First-principles data

compound & method & remark & result \\
\hline
Rb2PtC2(11-20) covered by CoPt(101), coincidence cell 2 & r2SCAN+rVV10 with HSE06 band edges & this method failed a lab check: a barrier's change between two metals on one substrate & n-type Schottky barrier 0.827 eV; p-type Schottky barrier 0.661 eV \\
Ba3As2O8(0001) covered by PtCoO2(0001), coincidence cell 2 & r2SCAN+rVV10 with HSE06 band edges & this method failed a lab check: a barrier's change between two metals on one substrate & n-type Schottky barrier 2.84 eV; p-type Schottky barrier 3.43 eV \\
monolayer ZrS3 on Ti(10-11) & r2SCAN+rVV10 with HSE06 band edges & the sheet didn't stay whole; this method failed a lab check: a barrier's change between two contacts, against spectra & n-type Schottky barrier 0.00836 eV; p-type Schottky barrier 2.02 eV \\
Cr3Si/SiGe(110) & r2SCAN with HSE06 band edges & - & n-type Schottky barrier 0.443 eV; p-type Schottky barrier 0.592 eV \\
ZrN/Ge(100) & r2SCAN with HSE06 band edges & this method failed a lab check: a barrier's change between two nitrides or other such compounds on Si or Ge & n-type Schottky barrier 0.698 eV; p-type Schottky barrier -0.0449 eV \\
Ag2BaSnS4(100) covered by ErMg(110) & r2SCAN+rVV10 with HSE06 band edges & this method failed a lab check: a barrier's change between two metals on one substrate; 4f levels left out & n-type Schottky barrier 0.485 eV; p-type Schottky barrier 0.836 eV \\
Y3TaO7(010) covered by K(100), coincidence cell 2 & r2SCAN+rVV10 with HSE06 band edges & this method failed a lab check: a barrier's change between two metals on one substrate & n-type Schottky barrier 0.278 eV; p-type Schottky barrier 4.79 eV \\
In(101)/NaCl(110) & r2SCAN+rVV10 with HSE06 band edges & - & n-type Schottky barrier 2.43 eV \\